DFT results

When Ba₂InTaO₆ [Fm3̄m, No. 225] is calculated with HSE06, the lattice thermal conductivity in its best direction at 300 K by the Boltzmann equation in HSE06 is 5.56 W/(m K). When Y2SiTe [R-3m] (temperature: 300, grain: 1) is calculated with r2SCAN+rVV10, the share of the heat-carrying phonons' scattering that is by four-phonon collisions at 300 K by the Boltzmann equation in r2SCAN is 12.9 % and the free path beyond which half of the heat is carried at 300 K by the Boltzmann equation in r2SCAN is 45.7 nm.